[TPSS] Ca2 Hf1 Ir4 Nb3 (#21): density of electronic states g(E) within roughly 0.2 eV on either side of the Fermi level = 0.395 states/eV per atom
[DFT-HSE06] O5 Ti4 (#87), (100) in-plane biaxial strain of +2%: density of electronic states g(E) within roughly 0.2 eV on either side of the Fermi level = 0.311 states/eV per atom, ΔE vs. the undeformed cell = 7.933 meV/atom, mean biaxial stress (tension positive) = 8.682 GPa
[mBEEF] Fe4 Si1 Ti3 (#229), at a pressure of 10 GPa: density of electronic states g(E) within roughly 0.2 eV on either side of the Fermi level = 0.096 states/eV per atom
[WC] HfCoNiSi3 (R3m), +1.5% biaxial strain in the (0001) plane: density of electronic states g(E) within roughly 0.2 eV on either side of the Fermi level = 0.370 states/eV per atom
[DFT (LDA)] Zr2InN MAX phase, ε_[0001] = -1%, uniaxial: density of electronic states g(E) within roughly 0.2 eV on either side of the Fermi level = 0.415 states/eV per atom
[DFT-r2SCAN] Mo2 W3 (#69), ε_[001] = -0.75%, uniaxial: density of electronic states g(E) within roughly 0.2 eV on either side of the Fermi level = 0.463 states/eV per atom, uniaxial tensile stress (negative in compression) = -2.783 GPa
[DFT-PBEsol] Cl6 Co1 Cr1 (#148): density of electronic states g(E) within roughly 0.2 eV on either side of the Fermi level = 0.739 states/eV per atom, spin polarisation in the vicinity of the Fermi level = -96.93 %, largest atomic spin magnetic moment = 2.455 μ_B
[DFT-r2SCAN] F6 Mo1 Nb1 (#123): density of electronic states g(E) within roughly 0.2 eV on either side of the Fermi level = 0.270 states/eV per atom, spin polarisation in the vicinity of the Fermi level = -100 %, largest atomic spin magnetic moment = 2.508 μ_B
[DFT (LDA)] Bi1 Hf1 Mg2 O6 (#146), (0001) in-plane biaxial strain of +1.2%: density of electronic states g(E) within roughly 0.2 eV on either side of the Fermi level = 0.482 states/eV per atom
[DFT (LDA)] Cu4 In3 Sn3 (#156) (remark: doubtful): density of electronic states g(E) within roughly 0.2 eV on either side of the Fermi level = 0.317 states/eV per atom
[DFT-PBEsol] Au4 Pb1 (#139): density of electronic states g(E) within roughly 0.2 eV on either side of the Fermi level = 0.328 states/eV per atom
[DFT-PBEsol] Ge2Si (P63/mmc), on the lattice of Ni2Si: density of electronic states g(E) within roughly 0.2 eV on either side of the Fermi level = 0.371 states/eV per atom